{"formula": "tetragonal Ge2NaZn2", "sg": "No. 139", "xc": "r2SCAN meta-GGA", "DOS near EF (about ±0.2 eV) [states/eV per atom]": 0.186}